First-principles data

r2SCAN on HSE06 geometries run on HfSiO4 [I4_1/amd, tetragonal], (F(O)–Al(Si)) defect complex, charge +1, spin 1/2, about C1 symmetry, nucleus: F with 1 Al at 1.73 Å and 2 Hf at 2.19 to 2.48 Å, part of the defect, 2.78 Å from the atom with the most spin (remark: in a test radical the isotropic part was over 25% off the all-electron value) finished: isotropic part of the fluorine-19 hyperfine coupling = -3.88 MHz, ¹⁹F dipolar hyperfine coupling T (A∥ = A_iso + 2T) = 6.93 MHz
r2SCAN on HSE06 geometries run on bixbyite In2O3 [Ia-3], C on O's site next to F on O's site, charge 0, spin 1/2, about C1 symmetry, nucleus: F with 2 In at 2.16 to 2.19 Å, part of the defect, 3.0 Å from the atom with the most spin (remark: this charge is never the stable one; in a test radical the isotropic part was over 25% off the all-electron value) finished: isotropic part of the fluorine-19 hyperfine coupling = 5.03 MHz, ¹⁹F dipolar hyperfine coupling T (A∥ = A_iso + 2T) = 10.0 MHz
HSE06 hybrid DFT run on wurtzite GaN, (F(i)–Al(Ga)) defect complex, charge 0, spin 1/2, about Cs symmetry, nucleus: F with 1 Al at 1.72 Å, part of the defect, 2.1 Å from the atom with the most spin (remark: this charge is never the stable one; in a test radical the isotropic part was over 25% off the all-electron value) finished: isotropic part of the fluorine-19 hyperfine coupling = 418 MHz, ¹⁹F dipolar hyperfine coupling T (A∥ = A_iso + 2T) = 153 MHz
r2SCAN on HSE06 geometries run on hexagonal La2O3 [P-3m1, trigonal], (Va(La)–F(O)) defect complex, charge -3, spin 1/2, on the O site with 4 La at a mean 2.39 Å, about Cs symmetry, nucleus: F with 3 La at 2.48 to 2.49 Å, part of the defect, 2.48 Å from the atom with the most spin (remark: in a test radical the isotropic part was over 25% off the all-electron value) finished: isotropic part of the fluorine-19 hyperfine coupling = 27.2 MHz, ¹⁹F dipolar hyperfine coupling T (A∥ = A_iso + 2T) = 27.7 MHz
r2SCAN on HSE06 geometries run on monoclinic ZrO2 [P21/c], N on O's site next to interstitial F, charge -1, spin 1/2, on the O site with 3 Zr at a mean 2.09 Å, about C1 symmetry, nucleus: F with 1 N at 2.16 Å, 3 Zr at 2.23 to 2.54 Å and 3 O at 2.36 to 2.47 Å, part of the defect, 2.16 Å from the atom with the most spin (remark: this charge is never the stable one; in a test radical the isotropic part was over 25% off the all-electron value) finished: isotropic part of the fluorine-19 hyperfine coupling = 533 MHz, ¹⁹F dipolar hyperfine coupling T (A∥ = A_iso + 2T) = 149 MHz
HSE06 hybrid DFT run on alpha-quartz GeO2 [P3_121, trigonal], (F(O)–Al(Ge)) defect complex, charge -1, spin 1/2, about C1 symmetry, nucleus: F with 1 Al at 1.73 Å, part of the defect, 2.29 Å from the atom with the most spin (remark: this charge is never the stable one; in a test radical the isotropic part was over 25% off the all-electron value) finished: isotropic part of the fluorine-19 hyperfine coupling = 808 MHz, ¹⁹F dipolar hyperfine coupling T (A∥ = A_iso + 2T) = 176 MHz
DD-PBE0 on HSE06 geometries run on α-Al2O3, (Ge(Al)–F(O)) defect complex, charge +1, spin 1/2, about C1 symmetry, nucleus: F with 3 Al at 1.82 to 2.12 Å, part of the defect, 2.3 Å from the atom with the most spin (remark: this charge is never the stable one) finished: isotropic part of the fluorine-19 hyperfine coupling = 904 MHz, ¹⁹F dipolar hyperfine coupling T (A∥ = A_iso + 2T) = 109 MHz, Voronoi atomic spin population ρ = 0.095 electrons
DD-PBE0 on HSE06 geometries run on HfO2 [Pca21], F on O's site next to N on O's site, charge +1, spin 1/2, on the O site with 3 Hf at a mean 2.10 Å and the O site with 3 Hf at a mean 2.10 Å, about C1 symmetry, nucleus: F with 3 Hf at 2.13 to 2.34 Å, part of the defect, 2.86 Å from the atom with the most spin (remark: the electron may be partly the host's own) finished: isotropic part of the fluorine-19 hyperfine coupling = -7.23 MHz, ¹⁹F dipolar hyperfine coupling T (A∥ = A_iso + 2T) = 1.84 MHz, Voronoi atomic spin population ρ = -0.002 electrons